Computed values

crystal, symmetry, theory, energy above hull [meV/atom], density [g/cm³]
Na₅CrCl₈, Cmmm, r2SCAN+U+rVV10, 12, 2.26